{"compound": "Ru dopant at the coincidence-site-lattice interface between Ir(111) and two stacked graphene sheets", "system": "one solute atom per 0.83 nm², matched at 13:16 surface cells, rotated by 13.9°, graphene strained by -0.5% and -0.5%", "method": "rev-vdW-DF2", "remark": "not checked against measurements; an idealized interface, with no sites tried inside the graphene", "segregation energy from a substitutional site in bulk Ir (negative if bound) (most stable site) [eV]": -0.09}
{"compound": "fcc Ir Σ9 (114)[1-10] symmetrical tilt grain boundary with Cu impurity", "system": "one solute atom per 1.25 nm²", "method": "RPBE", "remark": "the same calculation in r2SCAN missed its lab check", "segregation energy from a substitutional site in bulk Ir (negative if bound) (most stable site) [eV]": -0.44}